Computed values

Compound	Symmetry	Case	Functional	Remark	Electron affinity [eV]
ordered HfS$_{1.5}$Se$_{0.5}$	P$\bar{3}$m1	ultrathin sheet, layer count 2	vdW-DF3-opt2	-	5.45
CoRhF$_{6}$ (cobalt rhodium fluoride)	R$\bar{3}$	(11$\bar{2}$0) facet, 7.4 Å thick layer	HSE06 hybrid DFT	-	7.23
scheelite-type ScLiF$_{4}$	-	(001) facet, 7.5 Å thick layer	HSE12s	-	2.17
Mg$_{2}$AgAlSe$_{4}$ (magnesium silver aluminum selenide)	I$\bar{4}$2m	(100) facet, 14.9 Å thick layer	HSE06 hybrid DFT	-	4.52
Al$_{2}$Ga$_{3}$NP$_{4}$	Cm	(010) facet, 5.6 Å thick layer	PBEsol+D3(BJ)	-	4.82
SrCuInS$_{3}$ (strontium copper indium sulfide)	P2$_{1}$/m	(001) facet, 8.1 Å thick layer	HISS	-	3.93
Ni$_{2}$PtF$_{8}$ (nickel platinum fluoride)	-	(001)-oriented slab, about 8 Å thick, orientation given in the ordered crystal's axes, with chlorine in place of the outermost fluorine	DFT (PBEsol)	-	6.09
In$_{2}$AgTe$_{3}$I	Cm	(010) facet, 4.4 Å thick layer	DFT (PBEsol)	-	3.75
ordered InP$_{0.25}$As$_{0.25}$Sb$_{0.5}$	P3m1	(11$\bar{2}$0) facet, 8.8 Å thick layer	HSE06 hybrid DFT	-	3.68
Ag$_{2}$CaGeF$_{8}$	Cmmm	(010) facet, 11.4 Å thick layer	DFT (PBEsol)	-	4.49
ordered MoSSe$_{0.5}$Te$_{0.5}$	Cm	ultrathin sheet, 1 layer thick	rMGGAC	doubtful	4.40
Ga5AlP4As2	Cm	(010) surface, 11.7 Å film	r2SCAN meta-GGA	-	4.17
K$_{2}$HgTe$_{2}$ (potassium mercury telluride)	C2/m	(010) facet, 7.0 Å thick layer	HISS	-	2.58
K$_{6}$O$_{2}$Se	P$\bar{3}$1m	(11$\bar{2}$0) facet, 6.9 Å thick layer	DFT-LDA	-	0.70
LaNbO$_{4}$ (lanthanum niobium oxide)	Cmc2$_{1}$	(110) facet, 7.6 Å thick layer	SCAN+rVV10	-	2.05
GeAsSe	-	P substituting for As in a sheet, 1 in 12	HSE06 hybrid DFT	-	3.83